Computed values

## Ge, (B_Ge + S_Ge) complex, at the measured lattice, charge 0, spin 1/2, about Cs symmetry, nucleus: Ge with 4 Ge at 2.44 to 2.45 Å, 6.1 Å from the atom with the most spin
r²SCAN on HSE06 geometries results
remark: the isotropic part lacks core polarization
⁷³Ge Fermi contact hyperfine interaction: -12.9 MHz
b(⁷³Ge) (hyperfine tensor with A∥ = a + 2b): -1.36 MHz